Mo (Im-3m), in shear on (001) along [100], other stresses relaxed / r²SCAN / stiffness of the softest long-wavelength acoustic mode at a shear strain of 24.5%: 15.3 GPa
amorphous Al2O3 with 7.2 OH per nm², reaction [C6H5N]H* + Mo(NtBu)2(NMe2)2 → [C6H5N]Mo(NtBu)2(NMe2)* + HNMe2 (Mo(NtBu)2(NMe2)2 = bis(tert-butylimido)bis(dimethylamido)molybdenum) at a full inhibitor layer of aniline (bound by aniline + OH* → C6H6N* + H2O; 4.5 per nm²), less one molecule per cell,, 1.11 nm² cell / r²SCAN+rVV10 (remark: not checked against measurements; one patch of a glass that a learned potential made; the slab has a lower form) / ETS relative to the separated reactants: 1.78 eV / energy of the adsorbed products relative to the separated reactants: 1.42 eV / reaction energy from the separated reactants to the separated products: 1.25 eV
InGaZnO4 (P2/m), P on O's site, with its cations ordered, on the O site with 2 Ga + 2 Zn neighbours at a mean 2.03 Å, net spin 0 μB at charge +1 and 1 μB at charge 0, in a metastable form at charge +1 / HISS (remark: one charge is never the lowest (negative U); one vibration describes it poorly; from an extrapolated curve; such values missed their lab check) / S (q = 0, from the q = +1 geometry): 120
loss of neutral Y from gas-phase Y(OH)⁺ to give OH⁺ / ωB97M-V//ωB97X-D3(BJ) (remark: not checked against measurements; an atom's spin-orbit lowering may be too small) / dissociation energy D_0: 12.37 eV
isolated neutral Na–Fe diatomic system, lowest-energy electronic solution found, vs. two non-interacting atoms / scalar-relativistic MP2 (remark: not checked against measurements) / interaction potential at an internuclear distance of 1 Å: 51.71 eV / interaction potential at an internuclear distance of 1.1 Å: 32.89 eV / interaction potential at an internuclear distance of 1.2 Å: 21.13 eV / interaction potential at an internuclear distance of 1.3 Å: 14.10 eV / interaction potential at an internuclear distance of 1.4 Å: 9.213 eV / interaction potential at an internuclear distance of 1.5 Å: 6.065 eV
α-quartz SiO2(10-10) with 7.6 vicinal silanols per nm², etch step (*O)3Si(OH) + HF(g) → (*O)3SiF + H2O(g) (HF replacing OH), cell area 1.31 nm² / rev-vdW-DF2//r²SCAN+rVV10 (remark: not checked against measurements) / ΔE_ads prior to reaction (< 0 when bound): -0.63 eV / reaction energy from separated reactants to separated products: 0.08 eV / energy of reaction from infinitely separated reactants to surface-bound products prior to desorption: -0.69 eV / energy required to desorb the volatile reaction product: 0.77 eV
tetragonal P42/nmc ZrO2 with Y and Nb substituting 3.12% and 3.12% of the cations, respectively, no applied stress, one SQS realization with cell contents Zr30YNbO64 / PBEsol (remark: the same calculation in r2SCAN+rVV10 missed its lab check) / E − E_Pca2_1: 20.2 meV per formula unit
amorphous Si3N4 (4.3 NH2 and 4.3 NH per nm²) with WCl5 chemisorbed at a surface N-H site as N-WCl4* after loss of HCl, reaction WCl4* + H2 → WHCl3* + HCl, surface cell area 1.16 nm² / ωB97M-V//r²SCAN+rVV10 (remark: not checked against measurements; its edge-sharing tetrahedra may be unusually reactive; one patch of a glass that a learned potential made; the slab has a lower form) / ΔE‡ (from the adsorbed state): 1.40 eV / ETS relative to the separated reactants: 1.31 eV / energy of the adsorbed products relative to the separated reactants: 0.76 eV / reaction energy from the separated reactants to the separated products: 1.10 eV / energy cost of desorbing the volatile by-product: 0.34 eV
bare Ru(0001), C atom (in C14H16Ru; bonded to 3 H and C; one of 2 alike) of reacted Ru(EtCp)2 (split into C14H16Ru (on Ru) and 2 × H (on Ru)), coverage 0.99 per nm² / PBEsol ΔSCF on r²SCAN+rVV10 geometries (remark: its lab check passed, but had no case like this; other products may be lower; the hole is probably overscreened in this small cell; a charge-transfer final state, so the main line may lie higher) / binding energy of the C 1s photoemission line (zero at the Fermi level, calibrated using one measured line): 285.40 eV
AlRh (Pm-3m), free-standing wire, 0.8 nm across and running along [110],, 16 atoms/cell, cell formula Al8Rh8, 300 K, I ∥ wire axis / PBEsol + non-self-consistent spin-orbit coupling on rescaled r²SCAN geometries (remark: not checked against measurements) / ballistic Landauer conductance at μ − EF = -0.2 eV: 4.22 G₀ / ballistic Landauer conductance at μ − EF = -0.1 eV: 3.76 G₀ / ballistic Landauer conductance at μ − EF = +0.1 eV: 4.96 G₀ / ballistic Landauer conductance at μ − EF = +0.2 eV: 6.39 G₀
gas-phase ion-pair formation e⁻ + ZrCp(NH2)3 → Zr(NH2)3⁺ + Cp⁻ + e⁻ / PBE0-D3(BJ)//ωB97X-D3(BJ) (remark: not checked against measurements) / 0 K thermochemical threshold energy: 7.97 eV
baddeleyite-type HfO2, La_Hf, charge +2, spin 3/2, about C1 symmetry, nucleus: O with 3 Hf at 2.09 to 2.24 Å and 1 O at 2.31 Å, 5.25 Å from the atom with the most spin / PBEsol on HSE06 geometries (remark: a lower, rearranged state exists) / isotropic hyperfine interaction with the oxygen-17 nucleus: -10.1 MHz / anisotropic part b of the ¹⁷O hyperfine interaction (A∥ = a_iso + 2b): -18.3 MHz / nuclear quadrupole coupling constant of ¹⁷O: -5.44 MHz / net spin within the atom's Voronoi cell: 0.363 electrons
gas-phase ion-pair formation e⁻ + SnMe2F2 → SnMeF2⁻ + CH3⁺ + e⁻ / CCSD(T)//ωB97X-D3(BJ) (remark: not checked against measurements) / 0 K thermochemical threshold energy: 9.90 eV
reaction Cu(acac)2* → Cu(acac)* + acac* on Al-terminated θ-CuAl2(001) precovered with 3.8 CH3 per nm², 1.83 nm² cell, acac: acetylacetonate / harmonic transition-state theory on optB88-vdW//rev-vdW-DF2 (remark: the same calculation in rev-vdW-DF2 missed its lab check on clean surfaces' barriers; the barrier may be far too high, as the path may not begin at the reactant's lowest pose; the surface itself rearranges; the layer rearranges into a higher form than its reference, and a lower one may exist; the search may have missed a lower arrangement of the layer; an earlier saddle may be higher; may be too fast, as any rise to the separated fragments isn't counted) / log10 of the probability of reaction per impinging gas molecule at 300 °C, provided the layer does not block it: 0.0
the gas-phase reaction WOBr4 → WOBr3 + Br / PBE0-D3(BJ) / enthalpy of bond dissociation at 298 K: 208.7 kJ/mol / ΔS of reaction at T = 298 K and p = 1 bar: 158 J/(mol K)
gaseous (tert-butylimido)tris(dimethylamido)tantalum (Ta(NtBu)(NMe2)3), N atom (bonded to 2 C and Ta; one of 3 alike), one molecule in free space / PBEsol ΔSCF on r²SCAN+rVV10 geometries (remark: its lab check passed, but lacked some of these elements) / N 1s core ionization energy (vacuum-level reference, calibrated using one measured peak): 403.34 eV / EB(N 1s) − EB(N 1s of N bonded to 3 H in gas-phase NH3): -2.18 eV